{"formula": "TiSn3S2Se6", "sg": "Cm", "case": "two-dimensional crystal, 1 layer", "xc": "r2SCAN+D3(BJ)", "CBM depth below vacuum [eV]": 5.9}
{"formula": "VWO4", "sg": "I4_1md", "xc": "WC", "electronic DOS in a window of about ±0.4 eV centered on the Fermi energy [states/eV per atom]": 0.404}
{"formula": "Y5Ir3", "sg": "P63/mcm", "xc": "MVS", "electronic DOS in a window of about ±0.4 eV centered on the Fermi energy [states/eV per atom]": 0.693}
{"formula": "Ba2Zn4AlSn3", "sg": "P-4m2", "xc": "LDA", "remark": "doubtful", "electronic DOS in a window of about ±0.4 eV centered on the Fermi energy [states/eV per atom]": 0.275}